DFT results

| formula | space group | method | result |
|---|---|---|---|
| ZrSnS2 (zirconium tin sulfide) | No. 166 | r2SCAN meta-GGA | occupied S 3p band center relative to the Fermi level -4.10 eV |
| BiInSe3 (bismuth indium selenide) | No. 36 | r2SCAN shifted to the HSE06 gap+SOC | refractive index in the long-wavelength limit 3.43; high-frequency dielectric constant ε∞ 11.7; refractive index at 589 nm 4.38; optical anisotropy Δn in the long-wavelength limit 0.134; birefringence at 589 nm 0.549; direct absorption onset at α = 1 μm⁻¹ 1.65 eV |
| RhIrZn2 intermetallic | No. 8 | r2SCAN meta-GGA | E_f -0.3 eV per atom |
| LiWSb2O8 | No. 65 | r2SCAN+U shifted to the HSE06 gap | refractive index in the long-wavelength limit 2.17; high-frequency dielectric constant ε∞ 4.69; refractive index at 589 nm 2.27; optical anisotropy Δn in the long-wavelength limit 0.125; birefringence at 589 nm 0.123; direct absorption onset at α = 1 μm⁻¹ 2.40 eV |
| Ni3RhPt2 intermetallic | No. 123 | r2SCAN meta-GGA | net magnetization 0.7 μB per atom |
| MgNi2RuC | P4/mmm | r2SCAN meta-GGA | E_f -0.1 eV per atom |
| ZrV2Al5 | I4/mmm | r2SCAN meta-GGA | Zr 4d partial density of states at the Fermi level per eV per Zr atom 0.73; V 3d partial density of states at the Fermi level per eV per V atom 1.21; Al 3p partial density of states at the Fermi level per eV per Al atom 0.20 |
| Pd5Pt4Si4 (palladium platinum silicide) | No. 87 | r2SCAN meta-GGA | CIELAB lightness L* 79; CIELAB red-green coordinate a* -1; color parameter b* 6; chroma (C*ab) 6 |